InScLa2O6 in P21/c, No. 14 by DFT (LDA) → electron band mass 0.57 mₑ
Nb2BiYO8 in I-4, No. 82 by DFT-r2SCAN → electron band mass 1.68 mₑ
GeBi2S4 in R-3m, No. 166, two-dimensional structure, 1-layer by optB86b-vdW → electron band mass 0.16 mₑ
AgYSSe in R-3m, No. 166 by DFT-r2SCAN → electron band mass 0.34 mₑ